{"formula": "non-crystalline InGaZnO4", "case": "O atom (bonded to 1 In, 1 Ga and 2 Zn; 3.08 Å from the defect) at an O vacancy holding one H (charge +1; as H on metal; the missing O was bonded to 1 Ga and 2 Zn; nearest metals Ga at 1.7 Å, Zn at 2.2 Å, Zn at 2.3 Å, Ga at 3.2 Å and Ga at 3.4 Å)", "xc": "LAK on r²SCAN geometries", "remark": "such values missed their lab check; a learned potential made the glass", "electric quadrupole coupling constant C_Q of the O-17 nucleus [MHz]": 3.63}